| compound | space group | system | method | result |
|---|---|---|---|---|
| Ga4 Ni1 Pd3 | R3, rhombohedral | Zn-for-Ga substitution (next to 6 Ga, 1 Ni and 6 Pd), 25% Zn | WC | density of states within about 0.4 eV of the Fermi level 0.425 states/eV per atom |
| alpha-TeVO4 | - | - | r2SCAN+rVV10 | largest spin moment on one atom 0.818 μB |
| Ti3Ni3GeSi2 | P-62m | - | vdW-DF2 | density of states within about 0.2 eV of the Fermi level 0.646 states/eV per atom |
| Fe8 Mn3 Si5 | Pm-3m, cubic | neutral Si-site vacancy (site 2 of 3), 32-atom cell, from the pure elements | PBEsol | defect formation energy 4.11 eV |